With GGA-PBEsol, we obtain for K₂ClF (#123) (remark: doubtful: the cell and its end members may not have kept one structure) a KCl–KF mixing energy (Fm-3m endmembers as reference) of 103.5 meV per atom.
With PET-OMAD-S (machine-learned potential), we obtain for K₄Cl₃F (#221) (remark: doubtful: the cell and its end members may not have kept one structure) a KCl–KF mixing energy (Fm-3m endmembers as reference) of 62.11 meV per atom.